Task: estimate the HSE06 result for palladium titanium fluoride (PdTiF$_6$) in R$\bar{3}$.
Answer: calculated band gap 4.09 eV

Measurements on TlInTe2 (I4/mcm) find a band gap of 0.86 eV (indirect).
Task: estimate the HSE06 result for tetragonal TlInTe$_2$.
Answer: calculated band gap 1.14 eV

Task: estimate the HSE06 result for Ca2P2Se6 in P21/c.
Answer: calculated band gap 3.19 eV

Q: What does r2SCAN give for barium ruthenium oxide (BaRuO$_4$) in P2$_1$/c?
A: The calculated band gap is 1.19 eV.

Q: What does HSE06 give for Cr1 In1 O6 Te1 in P$\bar{3}$1c?
A: The calculated band gap is 2.97 eV.

Q: What does HSE06 give for zirconium tin oxide (ZrSnO$_4$) in Cmmm?
A: The calculated band gap is 3.94 eV.

When Ba1 O8 P2 Ti1 (phase not stated) is measured, the band gap is 3.8 eV (298 K).
Q: What does an optimally tuned hybrid with spin-orbit coupling give for Ba1 O8 P2 Ti1 in C2/c?
A: The calculated band gap is 6.09 eV.

Task: estimate the DD-RSH-CAM result for ordered Sc$_{0.25}$Al$_{0.75}$N in Pmn2$_1$.
Answer: calculated band gap 5.73 eV